Simulation summary

Task: estimate the DFT-HSE06 result for an O vacancy with added H near the SiO2/GaN(1-100) interface (within non-crystalline SiO2, 0.7 Å from interface no. 1) (remark: one site in one model; shallow levels aren't counted; the passivant doesn't stay bonded at the defect).
Answer: most stable defect charge state with the Fermi energy at the valence-band maximum of GaN 3 e and stable defect charge state at EF = EC of GaN 1 e

Q: What does LAK ΔSCF on r²SCAN geometries give for a Zn atom (with a share of the trapped electrons; neighbours O at 1.87, 2.00 and 2.49 Å; nearest metal Zn at 2.48 Å; 1.58 Å from the defect) at an O vacancy with one H 3.8 Å away (charge -1; as H on metal; the missing O was bonded to 1 In, 1 Ga and 2 Zn; the metals nearest to the vacant site are Zn at 1.6 Å, In at 1.6 Å, Zn at 2.1 Å, Zn at 2.4 Å and Ga at 2.9 Å) in amorphous In-Ga-Zn oxide (In:Ga:Zn = 1:1:4) (remark: not checked against measurements; a learned potential made the glass; it may ionize in a larger cell; metals trap two of the electrons, and in HSE06 such forms are almost never as stable as charge +1; without the cell's charged background, about 0.2 eV higher per unit of positive charge)?
A: The Zn 2p core-level binding energy shift relative to the Zn average in the defect-free film is 0.01 eV.

Q: What does r²SCAN+rVV10 give for an MFM capacitor at 0 V (ferroelectric: Pca21 HfO2 (111), both electrodes: V (111)) (6 cation planes thick, bcc V strained to fit the film, abrupt single-domain model, polarization counted from cubic fluorite, at the interface that the polarization points toward) (remark: not checked against measurements; an electrode reconstructed)?
A: The interfacial O–V contact density (O in the film, V in the electrode) is 11.1 per nm², the min. contact length (film O to electrode V) is 1.89 Å, the average O(film)–V(electrode) contact distance is 2.01 Å, the interfacial Hf–V contact density (Hf in the film, V in the electrode) is 40.1 per nm², the min. contact length (film Hf to electrode V) is 2.76 Å and the average Hf(film)–V(electrode) contact distance is 3.39 Å.

Task: estimate the transition-state theory on RPBE//r²SCAN+rVV10 result for the etch step (*Ge)(*Si)GeF2 + HF(g) + H2O(g) → (*Si)GeF3 + *GeH + H2O(g) (HF breaking the Ge-Ge back bond, with H2O as the proton's relay; once the site has reacted with 1 HF) on (100)-oriented Si0.5Ge0.5 with a 2×1 surface whose dimer atoms each carry one H (at the Ge coordinated before reaction to two F (1.75, 1.77 Å), one Si (2.39 Å) and one Ge (2.42 Å), the 2.42 Å bond breaking, 1.22 nm² cell) (remark: r2SCAN+rVV10 missed its lab check on barriers; one random arrangement of the alloy).
Answer: log10(k/s⁻¹) for barrier crossing from the adsorbed state at 25 °C -18.6 and log10(k/s⁻¹) for barrier crossing from the adsorbed state at 250 °C -5.5

Q: What does LAK on r²SCAN geometries give for an O atom (bonded to 2 Ga and 1 Zn at 1.85 to 1.94 Å) in amorphous phase of In-Ga-Zn-O with 1:4:1 cation stoichiometry (pristine, quenched model 8) (remark: such values missed their lab check; a learned potential made the glass)?
A: The oxygen-17 quadrupolar coupling C_Q is 4.31 MHz.

Task: estimate the r²SCAN ΔSCF on HSE06 geometries result for a Si atom (bonded to 2 O at 1.60 to 1.75 Å and 2 N at 1.67 Å; 1.6 Å from the defect's centre; 1.0 Å into the amorphous Si4O5N2 from the interface) at an N vacancy (charge +1; 0.4 Å into the amorphous Si4O5N2 from the interface) in a stack of Si4O5N2/Si(001) (remark: atoms' shifts narrowly missed their lab check; one small model of the interface; atoms move off their sites; the frozen core made Si's shifts 12% too large in test molecules).
Answer: ΔBE (Si 2p, same atom, with defect minus without) 1.42 eV

Q: What does PBEsol on r²SCAN geometries give for an La atom inserted into amorphous Y2Si2O7 (+2 charge state, Fermi level at the middle of the gap, averaged over supercells using the most stable site in each) (remark: not checked against measurements; a learned potential made the glass; charge or spin leaves the guest in some cells)?
A: The incorporation energy with respect to bulk La is -2.47 eV and the solution energy with a gas-phase La atom as reference is -7.22 eV.

Q: What does rev-vdW-DF2 give for adsorbed SiCl2 on Si-terminated Mo3Si(110) carrying 14.8 pre-adsorbed F per nm² (1.35 nm² of surface per periodic cell) (remark: the surface itself rearranges; the layer rearranges into a lower form than its reference; the layer has a lower arrangement that the search missed; may include a further rebuilding of the surface)?
A: The q_Bader(ads) is 0.17 e, the ΔΦ_ads is -0.24 eV and the highest-frequency harmonic mode of the adsorbate is 537 1/cm.

Q: What does DFT-HSE06 give for the (O_{i}–La_{Al}) defect complex in sapphire (aluminum(III) oxide) (charge -1, spin 1/2, about C1 symmetry, nucleus: Al with 7 O at 1.84 to 2.12 Å, 1.85 Å from the atom with the most spin) (remark: this charge is never the stable one)?
A: The ²⁷Al nuclear quadrupole coupling constant (NQCC) is 3.24 MHz, the quadrupole asymmetry parameter is 0.08, the spin-up minus spin-down electron count in the atom's Voronoi cell is -0.007 electrons, the Ns↑ − Ns↓ in the atom's PAW sphere is -0.003 electrons and the p-projected spin magnetization within the atom's PAW sphere is -0.003 electrons.

Task: estimate the r²SCAN+rVV10//rev-vdW-DF2 result for the reaction Ti(CH3)Cl3* → Ti(CH3)Cl2* + Cl* on Al-terminated γ-TiAl(110) precovered with 17.5 Al per nm² (1.37 nm² of surface per periodic cell) (remark: the same calculation in rev-vdW-DF2 missed its lab check on clean surfaces' barriers; the energy of spin polarization is rev-vdW-DF2's; DFT didn't follow the whole path; the slab's lower magnetic state isn't used).
Answer: transition-state energy relative to the adsorbed reactant 0.11 eV and ETS relative to the gas-phase reactant -0.29 eV

Task: estimate the transition-state theory with Eckart tunneling on PBE0-D3(BJ)//ωB97X-D3(BJ) result for the gas-phase addition pathway from MoO2Br2 + H2S to MoO(OH)(SH)Br2 (remark: not checked against measurements; may be far slower at low pressure).
Answer: log10 of the high-pressure-limit rate constant (cm³ molecule⁻¹ s⁻¹) at 100 °C -23.4, log10 of the high-pressure-limit rate constant (cm³ molecule⁻¹ s⁻¹) at 200 °C -21.5, log10 of the high-pressure-limit rate constant (cm³ molecule⁻¹ s⁻¹) at 300 °C -20.1 and log10 of the high-pressure-limit rate constant (cm³ molecule⁻¹ s⁻¹) at 400 °C -19.1

Q: What does DFT-HSE06 give for interstitial Zn near a-SiO2 on a-InGaZnO4, model 2 (0.7 Å deep in the amorphous SiO2 measured from interface #1, number of O bonds 4 for charge +2 e and 4 for charge 0 e) (remark: one site in one model; one charge is only metastable; includes a wider rearrangement of the stack; this method missed its lab check; includes rebonding)?
A: The ΔQ (+2/0) is 22.4 amu^½ Å.

Q: What does r²SCAN ΔSCF give for an O atom (neighbours In at 2.09 Å (which has 6 O), In at 2.16 Å (5 O), In at 2.19 Å (5 O), In at 2.26 Å (6 O)) in In2O3 (amorphous) (pristine, quenched model 7) (remark: not checked against measurements; a learned potential made the glass)?
A: The O 1s core-level binding energy shift relative to the O average in the defect-free film is 0.25 eV.

Q: What does r²SCAN+rVV10 give for a Sn atom (in Br2Sn; bonded to 2 Br, and to 2 O of the surface) of the adsorbed product of the step O-H* + O-SnBr3* → (O)2SnBr2* + HBr (earlier: SnBr4 binds at O-H and loses Br as HBr) on amorphous SiO2 with 4.1 OH per nm² (coverage 0.69 per nm²) (remark: one small patch, and a learned potential made the glass; the surface is metastable, as it has a lower form; the product may have lower forms)?
A: The length of the Sn–Br bond is 2.43 Å, the minimum Sn–O bond distance to the substrate is 1.95 Å, the longest adsorbate–surface Sn–O bond is 1.97 Å and the height above the topmost non-hydrogen atom of the adsorbate-free surface is 0.9 Å.

Task: estimate the DFT-r2SCAN result for an O atom (bonded to 4 Zn; 3.95 Å from the defect) at interstitial H (charge -1; as a hydroxyl; nearest metals Zn at 2.5 Å, Zn at 2.5 Å, In at 2.7 Å, In at 2.9 Å and Zn at 3.0 Å) in amorphous In-Zn-O with In:Zn = 1:2 (remark: such values missed their lab check; a learned potential made the glass; it may ionize in a larger cell; metals trap two of the electrons, and in HSE06 such forms are almost never as stable as charge +1; includes a lasting rearrangement of the glass).
Answer: oxygen-17 quadrupolar coupling C_Q 1.55 MHz and η (EFG) 0.86

Task: estimate the r²SCAN+rVV10 result for Nb_4 on Si(111) terminated with 1 ML CH3, counted as one CH3 per top Si atom (energetically best arrangement flat on the substrate) (remark: may include a change of the surface itself).
Answer: min. d(Nb–Nb), intracluster 2.31 Å, shortest bond length to surface H 2.27 Å, qB(cluster) 0.33 e, ms of the cluster (Hirshfeld, net) 1.9 Bohr magnetons and cluster–support adhesion energy, E_adh (gas-phase cluster fixed in the adsorbed geometry as reference, positive for binding) 1.04 eV

Task: estimate the DFT-r2SCAN result for a Ga atom (bonded to 4 O; 3.90 Å from the defect) at an O vacancy holding one H (charge -1; as H on metal; the missing O was bonded to 3 Ga; nearest metals Ga at 1.8 Å, Ga at 1.8 Å, Ga at 2.5 Å, Ga at 3.4 Å and Ga at 3.7 Å) in amorphous Ga-Zn-O with Ga:Zn = 5:1 (remark: not checked against measurements; a learned potential made the glass; metals trap two of the electrons; without the cell's charged background, about 0.2 eV higher per unit of positive charge; with the core hole its sign may differ).
Answer: ΔEB(Ga 1s, initial state) with respect to the pristine-film Ga average -0.12 eV and Ga 1s binding energy shift without final-state effects, relative to the same atom in the absence of the defect -0.08 eV

Task: estimate the CCSD(T)//ωB97X-D3(BJ) result for the gas-phase protolysis Mo(CH3O)F5 + CH3OH → Mo(CH3O)2F4 + HF (remark: the same calculation in ωB97M-V missed its lab check on activation energies; its basis overbinds saddles with such heavy atoms, so the barrier is probably too low).
Answer: activation enthalpy ΔH‡ at 298 K for the singlet pathway from isolated reactants 31.4 kJ/mol

Task: estimate the r²SCAN+rVV10 result for a surface Ti atom (bonded to 6 O, and to O of the adsorbate; 3.9 Å below the adsorbate-free surface's top heavy atom) beside adsorbed atomic O on hydroxylated anatase TiO2(001) surface (4.7 terminal OH/nm²) (adsorbed at a surface density of 0.78 × 10¹⁴ per cm²) (remark: the real surface's full reconstruction is left out; a bond of the surface opens).
Answer: minimum Ti–O bond length 1.93 Å, longest Ti–O bond length 2.08 Å and Ti–O bond length to the adsorbate 2.13 Å

Q: What does DFT-r2SCAN give for a Si vacancy with added H near the interface of pseudomorphic Si0.75Ge0.25 on Si(001) (depth in Si = 3.4 Å, relative to interface 1) (remark: one site in one model; the same calculation in HSE06 missed its lab check)?
A: The defect transition level (0/-1) above EV of Si0.75Ge0.25 is 0.31 eV.

Q: What does DFT-HSE06 give for Na_{i} in ordered AlSb0.75As0.25 in No. 215 (atomically ordered alloy) (remark: a lower state may be missing; this method missed its lab check)?
A: The upper limit of the stable charge-state range is 1 e and the lower end of the stable charge-state range is 0.00 e.

Q: What does r²SCAN+rVV10 on r²SCAN geometries give for one impact of a neutral 25 eV Xe atom on half-monolayer O on Mo(110), (2×1) structure with O in threefold-coordinated hollow sites (along the normal, aimed 0.1 Å from the highest Mo atom, closest distance of the line 1.77 Å to O 1.1 Å above the top and 1.78 Å to O 1.1 Å above the top, with the slab at 0 K, when the force on the projectile is greatest) (remark: not checked against measurements; one trajectory, not a mean)?
A: The potential energy referenced to the undisturbed surface and a distant projectile is 12.65 eV.

Task: estimate the CCSD(T)//ωB97X-D3(BJ) result for the gas-phase dissociative ionization e⁻ + CrO2H(OiPr) → CrO2(OiPr)⁺ (rearranged) + H + 2 e⁻ (remark: not checked against measurements; some of this molecule's thresholds have a large triples correction).
Answer: reaction threshold energy from thermochemistry at 0 K 10.55 eV

Task: estimate the LAK on r²SCAN geometries result for an O atom (neighbours Ga at 1.87 Å (which has 4 O), Zn at 2.06 Å (5 O), In at 2.15 Å (4 O), Zn at 2.34 Å (3 O); 2.36 Å from the defect) at an O vacancy with one H 2.9 Å away (charge -1; as H on metal; the missing O was bonded to 2 In and 2 Ga; the metals nearest to the vacant site are Zn at 0.9 Å, In at 2.2 Å, In at 2.4 Å, Ga at 2.6 Å and Zn at 3.4 Å) in amorphous phase of In-Ga-Zn-O with 2:3:1 cation stoichiometry (remark: such values missed their lab check; a learned potential made the glass; metals trap two of the electrons, and in HSE06 such forms are almost never as stable as charge +1).
Answer: oxygen-17 quadrupolar coupling C_Q 3.33 MHz and η (EFG) 0.63

Q: What does PBE0-D3(BJ)/SMD//B3LYP-D4 with no outer waters give for the aqueous equilibrium [VO(H2O)5]²⁺ + H3SiO4⁻ ⇌ [VO(H3SiO4)(H2O)4]⁺ + H2O (ligand, in any protonation state: silicate) (remark: the same calculation in ωB97M-V/SMD missed its lab check; the method's mean absolute error on like measurements is 10.0 log units)?
A: The log10 of the complex formation constant at 25 °C is 18.4.

Q: What does r²SCAN on HSE06 geometries give for the (V_{Ge}–Si_{Ge}) defect complex in rutile germanium(IV) oxide (charge -3, spin 1/2, about C1 symmetry, nucleus: Ge with 6 O at 1.77 to 1.95 Å, 3.55 Å from the atom with the most spin)?
A: The ⁷³Ge NQCC (eQV_zz/h) is 45.6 MHz and the spin-up minus spin-down electron count in the atom's Voronoi cell is 0.000 electrons.

Task: estimate the HSEsol result for the (O_{i}–Hf_{La}) defect complex in A-lanthanum sesquioxide (energetically preferred configuration in each charge state) (remark: not checked against measurements).
Answer: charge-state transition level (+1/+2) referenced to the VBM 0.43 eV, pressure coefficient of the energy separation from the VBM up to the (+2/+1) level -24 meV/GPa and pressure dependence of the (+2/+1) level depth below EC, d(EC − ET)/dP 25 meV/GPa

Task: estimate the r²SCAN+rVV10 result for the polar Pca2₁ phase of HfO2 with 6.25 cat.% La and compensating vacancies on 1.56% of O sites ((001) film with εxx = εyy = +1% in the film plane, one Hf30La2O63 SQS supercell, all polar units switched together via the tetragonal phase) (remark: not checked against measurements; the tetragonal structure is no minimum here, so the path may pass by others).
Answer: polarisation switching barrier 82.7 meV per formula unit, total energy change on polarization reversal with the dopant configuration frozen 44.1 meV per formula unit and half the switched polarization along c 44.4 μC/cm2

Task: estimate the DFT-PBEsol result for polar orthorhombic HfO2 (space group Pca2_1) with 3.12% of the cations replaced by Al and 3.12% by P (at zero stress, single quasirandom Hf30AlPO64 supercell without domain walls, tensor axes: 1 long axis, 3 along P (P = 0 in fluorite)) (remark: not checked against measurements; a more distorted form of the stress-free polar phase is lower).
Answer: stiffness coefficient C44 79 GPa, stiffness coefficient C55 72 GPa and stiffness coefficient C66 110 GPa

Task: estimate the LAK ΔSCF on r²SCAN geometries result for a Zn atom (neighbours O at 1.86, 1.94, 1.97 and 2.06 Å; nearest metal In at 2.96 Å; 2.44 Å from the defect) at interstitial H (charge +1; as a hydroxyl; nearest metals Zn at 2.4 Å, Zn at 2.4 Å, Zn at 2.6 Å, Zn at 2.6 Å and In at 2.6 Å) in amorphous In-Zn-O with In:Zn = 1:3 (remark: not checked against measurements; a learned potential made the glass; without the cell's charged background, about 0.2 eV higher per unit of positive charge).
Answer: Zn 2p core-level binding energy shift relative to the Zn average in the defect-free film 0.09 eV

Task: estimate the r²SCAN+rVV10 result for a shorted capacitor of polar (Pca21) Hf0.5Zr0.5O2 (001) between RuAl(110) electrodes (8 cation planes thick, ordered alloy, CsCl-type RuAl strained to fit the film, abrupt single-domain model, polarization counted from cubic fluorite, with 1/2 F added for each outermost cation at its top interface, at the bottom electrode) (remark: this method missed its lab check; includes any change in the interface's bonding).
Answer: change in electron Schottky barrier height on polarization reversal (P away from minus toward the electrode) -0.03 eV and λ_eff of the electrode/film interface -0.002 Å

Q: What does DFT-r2SCAN give for vacancy-mediated migration of Sc in rhodium monosilicide (RhSi) in No. 62 (substitutional on the Rh site, paired with a Rh vacancy, b < a < c setting) (remark: not checked against measurements)?
A: The binding energy of the solute–vacancy pair (positive values mean binding) is 0.48 eV.